Computed values

Q: What does r²SCAN give for Be2Ge2AsP3 (C2, No. 5)?
A: The longitudinal piezoelectric e constant maximised over direction is 0.18 C/m², the piezoelectric coefficient d_33 maximized over crystal orientation is 1.1 pC/N, the maximum shear piezoelectric response d_shear is 1.8 pC/N, the magnitude of the hydrostatic piezoelectric coefficient d_h is 0.4 pC/N, the max. longitudinal piezo voltage constant g is 11.0 mV m/N and the largest squared thickness coupling factor is 0.2 %.

Task: estimate the r²SCAN result for LiFeAs (P4/nmm, No. 129).
Answer: one-dimensional rms displacement of Li atoms at 0 K 0.098 Å, one-dimensional rms displacement of Fe atoms at 0 K 0.043 Å and one-dimensional rms displacement of As atoms at 0 K 0.041 Å

Q: What does r²SCAN give for Cu2HgO4 (I41/a, No. 88)?
A: The average volume per atom is 11.1 A^3/atom.

Task: estimate the r²SCAN result for CuGeF6 (P-1, No. 2).
Answer: net magnetization 0.00 Bohr magnetons per atom

Task: estimate the HSE06 + spin-orbit coupling result for Bi2GeTe4 (R-3m).
Answer: n_i at room temperature 3.6e+17 cm^-3, n_i at 600 K 5e+18 cm^-3 and n_i at 900 K 2e+19 cm^-3

Q: What does r²SCAN give for Si3C (P-4m2, No. 115)?
A: The one-dimensional rms displacement of Si atoms at 0 K is 0.046 Å and the one-dimensional rms displacement of C atoms at 0 K is 0.054 Å.

Task: estimate the r²SCAN result for Yb2O2S (P-3m1) (at 600 K).
Answer: intragranular κ_lat along the a axis (grain size 100 nm) 5.8 W/(m·K), lattice thermal conductivity κ_L of an individual 100 nm crystallite along the b axis 5.8 W/(m·K) and c-axis κ_ph within one 100 nm crystallite 2.4 W/(m·K)

Q: What does r²SCAN give for LaAg2Si2 (I4/mmm, No. 139)?
A: The ħΩ_p is 4.3 eV, the square root of the mean-square Fermi velocity is 0.74 ×10⁶ m/s, the N_↑(E_F) + N_↓(E_F) is 0.26 per eV per atom, the λ_e-ph is 0.24, the λ_tr is 0.24 and the phonon energy at which the cumulative transport electron-phonon coupling reaches half its total is 14 meV.

Task: estimate the r²SCAN result for KIn3Cr2O8(OH)6 (R-3m, No. 166).
Answer: enthalpy of formation -1.64 eV atom⁻¹

Task: estimate the HSE06 + spin-orbit coupling result for electrons in Ca2Bi (I4/mmm).
Answer: S (900 K, doping 1e+18 cm⁻³) -196 μV K⁻¹, S (900 K, doping 1e+19 cm⁻³) -226 μV K⁻¹, S (900 K, doping 1e+20 cm⁻³) -223 μV K⁻¹ and S (900 K, doping 1e+21 cm⁻³) -85 μV K⁻¹

Task: estimate the r2SCAN+rVV10 result for W3MoTe2Se6 (P-6m2, No. 187) (evaluated at temperature T = 600 K).
Answer: lattice component of thermal conductivity (κ_l) 15 W/(m·K), monoisotopic lattice thermal conductivity 15 W/(m·K), κ_L at 100 nm grain size 8.4 W/(m·K), lattice thermal diffusivity 7.9 mm²/s, isochoric volumetric heat capacity 1.86 MJ/(m³ K) and mode-heat-capacity-weighted average anharmonic linewidth as a percentage of frequency 0.62

Q: What does r²SCAN give for Mg2Ni3P (R-3m, No. 166)?
A: The plasma frequency along the a axis is 3.7 eV and the plasma energy along the c axis is 7.0 eV.